Crystal & Case & Method & Remark & Root-mean-square width of the entire electron spin resonance spectrum arising from indium, gallium and hydrogen hyperfine interactions [mT] & rms width of the whole ESR spectrum from In, Ga and H hyperfine coupling with the dominant nucleus omitted [mT] & Participation ratio P of the spin distribution (~170-atom cell, whole cell = 1) \\
\hline
amorphous multicomponent oxide with In, Ga and Zn cations in a mole ratio of 2:3:1 & O vacancy with one H 3.3 Å away (charge 0; as H on metal; the missing O was bonded to 2 In, 1 Ga and 1 Zn; the metals nearest to the vacant site are In at 1.9 Å, In at 2.0 Å, In at 2.6 Å, In at 2.8 Å and Ga at 3.4 Å) & LAK on r²SCAN geometries & not checked against measurements; a learned potential made the glass; this form is never the stable one in HSE06 & 211.1 & 79.5 & 0.053 \\
amorphous InGaZnO4 of low density (4.75 g/cm³) & O vacancy holding one H (charge 0; as H on metal; the missing O was bonded to 2 In and 1 Zn; nearest metals In at 1.6 Å, Zn at 2.4 Å, In at 2.4 Å, Ga at 3.0 Å and In at 3.7 Å) & r2SCAN & not checked against measurements; a learned potential made the glass; it may ionize in a larger cell; this form is never the stable one in HSE06 & 297.5 & 77.2 & 0.056 \\